When γ-InSe (R3m) with Br on 6.25% of the Se sites (1.1×10²¹ cm⁻³) (bulk layered crystal, periodic array of neutral dopants, site beside 3 In (in its layer's upper half, along z), at the undoped r2SCAN+rVV10 lattice, site symmetry 3m, no spin-orbit coupling) is calculated with r2SCAN on r2SCAN+rVV10 geometries (remark: not checked against measurements; another form is close in energy, and other methods may prefer it; its carriers are neither clearly free nor bound), the net magnetic moment per dopant is 0.88 μ_B, the local spin moment m_Br is 0.04 μ_B and the magnetic moment μ_NN on the neighbors of Br is 0.16 μ_B. When a C atom (in C6H18N3O3Zr; bonded to 2 H, N and O) of the adsorbed product of the step O-Zr(NMe2)3* + O3 → O-Zr(NMe2)2(NMeCH2-OOOH)* (earlier: Zr(NMe2)4 binds at O-H and loses NMe2 as HNMe2) on α-cristobalite SiO₂ (101) with silanol number α_OH = 4.9 nm⁻² (single silanols) (coverage = 0.61/nm2) is calculated with HSE06 ΔSCF on r2SCAN+rVV10 geometries (remark: its lab check passed, but had no case like this; the product may have lower forms), the C 1s core ionization energy (relative to the vacuum level of the surface with no adsorbate, calibrated using one experimental peak) is 292.78 eV. We ran DD-PBE0 on HSE06 geometries on a silicon atom occupying a gallium lattice site adjacent to a phosphorus monovacancy in GaP (charge +1, spin 1/2, about Cs symmetry, nucleus: P with 1 Si at 2.29 Å and 3 Ga at 2.39 Å, 2.29 Å from the atom with the most spin) (remark: this charge is never the stable one; the isotropic part lacks core polarization) and found that its isotropic hfcc a(³¹P) is 52.7 MHz and its dipolar ³¹P hyperfine coupling T (A∥ = A_iso + 2T) is 13.2 MHz. When Cl diffusing along the Σ11 (113)[11̄0] STGB of fcc Rh is calculated with DFT-PBEsol (remark: the same calculation in r2SCAN missed its lab check), the diffusion activation energy along [11̄0], including any defect formation is 2.41 eV, the diffusion activation energy along [332̄], including any defect formation is 3.21 eV, the change in diffusion activation energy from bulk to boundary (direction of lowest activation energy) is -0.77 eV and the activation energy in the easiest direction minus the bulk value, plus the segregation energy is -1.55 eV. We ran r2SCAN on r2SCAN+rVV10 geometries on one N2 molecule in amorphous WO₃ network (at the migration bottleneck of one glass model, centred 2.89 Å from the nearest atom before gas insertion, tightest contact 3.00 Å from guest N to host O) (remark: not checked against measurements; a learned potential made the glass; its cells are open ones, with large voids; what the saddle joins is unconfirmed; a lower path may be missing; counted from a lower form of the glass; the top is approximate, as no saddle converged) and found that its activation energy for diffusion, from the most stable site to the top of the easiest path through the glass is 0.09 eV. When a hydrogen atom occupying a fluorine lattice site in orthorhombic F₃Y (8d site, nearest neighbors 3 Y + 8 F, mean bond length 2.55 Å) is calculated with DD-RSH-CAM (remark: a further charge may be stable), the highest thermodynamically stable charge state is 2 e. When the reaction O(surface) + 1/2 S2(g) → S(surface) + 1/2 O2(g) on initially bare α-Al2O3(1-102), after replacing 1.6 O per nm² by S (1.22 nm² supercell) is calculated with HSE06//r2SCAN+rVV10 (remark: not checked against measurements), the mean reaction energy between zero coverage and this coverage is 2.26 eV. We ran r2SCAN+rVV10 on CH₄ adsorption on fluorinated rutile-phase GeO₂(110) (5.6 F_t and 5.6 F_br per nm²) (adsorbed as the whole molecule, 0.93 per square nanometre) and found that its shortest non-bonded adsorbate C to surface F distance is 3.06 angstrom and its largest change in C–H bond distance upon adsorption is 0.003 angstrom. When nitrogen at a substitutional site in diamond (C) (spin-polarized, total moment 0 μB at charge state +1 and 1 μB at charge state 0) is calculated with HISS (remark: such values missed their lab check), the free-to-bound emission linewidth at 0 K (hole capture in charge state 0) is 0.58 eV. When an O atom (bonded to C) of intact adsorbed CO on AlN (0001) face with adsorbed fluorine (F/top-layer Al atomic ratio = 0.75) (coverage = 1.00/nm2) is calculated with HSE06 ΔSCF on r2SCAN+rVV10 geometries (remark: not checked against measurements; the slab has an unscreened polarization field; a bond of the surface opens; less sure, as electrons probably drifted into a level that the hole pulls down), the O 1s binding energy shift relative to O bonded to C in gas-phase CO is -0.70 eV. When a fluorine atom occupying an oxygen lattice site adjacent to a zirconium monovacancy in zircon (O₄SiZr) (charge -1, atom: Si with 3 O at 1.60 to 1.61 Å and 1 F at 1.62 Å, 1.6 Å from the defect) is calculated with DFT-r2SCAN, the QTAIM atomic charge of Si in the ground state is 3.19 e and the Si Bader charge variation ΔQ with respect to the perfect lattice is 0.00 e. When the recoil ejection of MoF from the surface of initially bare Mo(110), then modified (added F: 3.6 per nm²) (kick along the outward normal to the group MoF as a whole with ligands that it shared with its neighbours, which has 10 Mo-Mo and 2 F-Mo bonds to the surface and whose Mo lies 1.43 Å below the highest atom, 0.84 nm² cell at 0 K) is calculated with r2SCAN molecular dynamics (remark: this method missed its lab check on differences between elements' cohesive energies; the threshold for a recoil of one of its atoms alone could be quite different), the recoil energy threshold is 8.86 eV and the threshold recoil energy divided by the unrelaxed removal energy is 1.00. When a surface Ru atom (bonded to 9 Ru, and to N and Si of the adsorbate; 1.2 Å below the adsorbate-free surface's top heavy atom) beside reacted SiH2(NEt2)2 (split into C8H20N2Si (on O and Ru) and 2 × H (on Ru)) on Ru(0001) with a quarter monolayer of atomic oxygen adsorbed at hcp hollows in a (2×2) arrangement (coverage = 0.57/nm2) is calculated with r2SCAN on r2SCAN+rVV10 geometries (remark: other products may be lower), the atoms-in-molecules (AIM) charge on Ru in the ground state is 0.13 e and the final-state partial charge on Ru from Bader analysis, including the charge of the core hole is -0.17 e. When gaseous InH2(NHtBu) (name: (tert-butylamido)dihydridoindium) is calculated with binary-encounter-Bethe (BEB) theory on G0W0 levels//ωB97X-D3(BJ) (remark: this method missed its lab check), the total electron-impact ionization cross section at the peak is 19.7 Å². We ran r2SCAN with semicore states on an O atom (bonded to 2 Ga and 1 Zn at 1.82 to 1.99 Å) (the lower in coupling of 2 such) in amorphous oxide of Ga and Zn in the atomic ratio 5:1 (undefected host, quenched structure no. 3) (remark: such values missed their lab check; a learned potential made the glass) and found that its ¹⁷O C_Q is 5.74 MHz. When a Hf atom (bonded to 5 O at 2.09 to 2.49 Å and 2 N at 2.18 to 2.19 Å; 0.1 Å into the amorphous SiO2 from the SiO2/HfO2 interface nearest the channel's upper face) in a stack of HfO2/nitrided SiO2 on Si(001) is calculated with DFT-HSE06 (remark: one small model of the interface), the hafnium partial atomic charge (IAO scheme, ground state) is 1.59 e. When W substituting for Al at the Σ9 (221)[11̄0] symmetric tilt grain boundary in CsCl-type NiAl (solute on the most highly compressed Al site, 0.74 nm² of boundary per solute atom) is calculated with DFT-r2SCAN (remark: not checked against measurements), the energy of the segregated solute minus that of the solute on a substitutional site in bulk NiAl is -0.55 eV. We ran TASK on r2SCAN geometries on AlSb (F-43m) with Mg on 1.56% of the Al sites (2.7×10²⁰ cm⁻³) (periodic array of neutral dopants, at the undoped r2SCAN+rVV10 lattice, no spin-orbit coupling) (remark: not checked against measurements) and found that its number of delocalised holes introduced per dopant is 1. We ran rev-vdW-DF2 on an ordered monolayer of the alcohol C10H5F17O (R-OH → RO* + H*, R = 1H,1H,2H,2H-perfluorodecyl, H* on a surface anion) on bare tetragonal SrTiO3(001), SrO-ended (1.65 molecules/nm², 1 per cell) (remark: this kind of calculation missed its lab check; such tilts were far too large) and found that its angle between the chain axis and the surface normal is 72 degrees. When substitutional Cu (Si site) at the (111) twin boundary of NiSi in the MnP structure (GB solute coverage = 0.88 atoms nm⁻²) is calculated with DFT-r2SCAN (remark: the solute's site lies off the boundary plane), the nearest-neighbor Cu-Si distance (shortest) is 2.19 angstrom, the nearest-neighbor Cu-Ni distance (shortest) is 2.35 angstrom and the change in grain boundary normal expansion with respect to the clean boundary is -0.04 angstrom. We ran RPBE on r2SCAN geometries on a recoil event initiated on the antimony sublattice of Sb₂Te₃ (Bi2Te3-type, 6 Te nearest neighbours, 140 atoms, 0 K, lattice fixed at r2SCAN+rVV10, PKA launched about 3° off [112̄0], 43° away from a bonded neighbour, passing 0.2 Å from the Sb atom lying 4.3 Å ahead, one run with an 7.57 eV PKA) (remark: not checked against measurements) and found that its max. PE over trajectory frames (perfect lattice taken as zero) is 5.68 eV. We ran DFT-r2SCAN on O interstitial in low-density amorphous InGaZnO₄ (4.75 g/cm³) (relative to (1/2)O₂ with E_F at the CB minimum, site whose relaxed q = 0 state is a peroxy group, bonds in Å: first O to Zn 1.92 and In 2.20, second O to In 2.14 and 2.31) (remark: a learned potential made the glass; not checked against measurements, and a related check on crystals missed; one site in one model; includes a lasting rearrangement of the glass) and found that its defect formation energy E^f[X^q] for q = -2 is -1.02 eV. When an O atom (bonded to 3 In at 2.11 to 2.19 Å) (the higher in coupling of 2 such) in amorphous In2O3 (defect-free, quenched sample 7) is calculated with LAK on r2SCAN geometries (remark: such values missed their lab check; a learned potential made the glass), the ¹⁷O C_Q is 4.30 MHz. When an extra Co atom in amorphous Ga2O3 (charge +2, Fermi level at mid-gap, mean over cells' lowest sites) is calculated with r2SCAN+rVV10 on r2SCAN geometries (remark: not checked against measurements; a learned potential made the glass), the E_sol (ref. bulk Co) is -1.60 eV and the dissolution energy with respect to a free Co atom is -6.49 eV. We ran PBE0-D3(BJ) on r2SCAN+rVV10 geometries on one Ne atom in amorphous SnO2 (at one cell's lowest site, centred 2.35 Å from the nearest atom of the undisturbed glass, closest contact Ne to O 2.45 Å) (remark: not checked against measurements; a learned potential made the glass) and found that its dissolution energy (referenced to the free gas, negative if favorable) is 0.69 eV. We ran r2SCAN+rVV10 on HNMe2 adsorbed on bare Re(0001) (coverage 0.95 per nm², intact) and found that its net QTAIM charge of the adsorbate is 0.06 e and its adsorbate-induced work function change is -1.03 eV. When Al on Ti's site next to interstitial H in rutile TiO2 (space group P42/mnm) (charge -1, spin 1/2, about C1 symmetry, nucleus: O with 3 Ti at 1.87 to 2.03 Å, 2.03 Å from the atom with the most spin, the lower in isotropic coupling's size of 2 such) is calculated with DFT-HSE06, the isotropic hyperfine interaction with the oxygen-17 nucleus is 5.77 MHz, the ¹⁷O anisotropic HFCC A_aniso (A∥ = A_iso + 2A_aniso) is -2.68 MHz, the spin density integrated over the atom's Voronoi cell is 0.015 electrons, the l = 0 projected spin population in the atom's PAW sphere is -0.001 electrons and the local p-channel spin population (PAW-sphere projection) is -0.007 electrons. When a Ga dangling bond (backed by two As and one O) with Si in place of the Ga near the interface of Al2O3 on Ga-terminated GaAs(001) (depth 0.5 Å in GaAs from interface 2, between its lower cation-terminated (001) face and Al₂O₃) is calculated with DFT-r2SCAN (remark: one site in one model; shallow levels aren't counted), the stable charge state q at E_F = E_V (GaAs) is 1 e and the q(E_F = E_CBM), GaAs is 0.00 e. We ran DFT (LDA) on Sc,Mo-codoped polar orthorhombic HfO₂ (Pca2₁) with 12.5% Sc and 6.25% Mo on the cation sites (stress-free, one Hf₂₆Sc₄Mo₂O₆₄ SQS, monodomain, 1 = long axis, 3 = polarization direction with fluorite as the nonpolar reference) (remark: not checked against measurements) and found that its elastic stiffness coefficient c11 (Voigt notation) is 374 GPa, its elastic stiffness coefficient c22 (Voigt notation) is 383 GPa, its elastic stiffness coefficient c33 (Voigt notation) is 383 GPa, its elastic stiffness coefficient c23 (Voigt notation) is 127 GPa, its elastic stiffness coefficient c13 (Voigt notation) is 112 GPa and its elastic stiffness coefficient c12 (Voigt notation) is 143 GPa. We ran LAK on r2SCAN geometries on an H atom (of a hydroxyl; nearest O at 0.976 and 1.99 Å; its O has Zn at 2.07 Å (which has 4 O), Zn at 2.09 Å (4 O), Zn at 2.20 Å (4 O)) at interstitial H (charge -1; as a hydroxyl; nearest metals Zn at 2.5 Å, Zn at 2.6 Å, Zn at 2.6 Å, In at 2.7 Å and In at 2.7 Å) in amorphous In-Zn oxide (In:Zn = 1:2) (remark: such values missed their lab check, which had only other elements; a learned potential made the glass; it may ionize in a larger cell; metals trap two of the electrons, and in HSE06 such forms are almost never as stable as charge +1; includes a lasting rearrangement of the glass) and found that its C_Q(²H) is 0.266 MHz and its EFG tensor asymmetry is 0.02. When polar o-ZrO₂ with 12.5% of the cations replaced by Tb and 3.12% of the O sites left vacant as compensation (stress-free, one Zr₂₈Tb₄O₆₂ SQS, monodomain, 1 = long axis, 3 = polarization direction with fluorite as the nonpolar reference) is calculated with DFT-r2SCAN (remark: not checked against measurements; a more distorted form of the stress-free polar phase is lower), the e33 piezoelectric coefficient is -0.91 C/m2, the e31 piezoelectric coefficient is -0.59 C/m2, the e32 piezoelectric coefficient is -1.18 C/m2, the e15 piezoelectric coefficient is -0.02 C/m2 and the e24 piezoelectric coefficient is 0.80 C/m2. We ran DFT-r2SCAN on tetragonal Al₃V (space group I4/mmm) (D0₂₂, ideal shear in the (010)[100] system, relaxed (other stresses zero)) and found that its strain normal to the shear plane at 1.4% shear strain is 0.0 %, its strain normal to the shear plane at 3.5% shear strain is 0.2 %, its strain normal to the shear plane at 7% shear strain is 0.7 %, its strain normal to the shear plane at 10.5% shear strain is 1.6 %, its strain normal to the shear plane at 14% shear strain is 2.8 % and its strain normal to the shear plane at 17.5% shear strain is 4.3 %.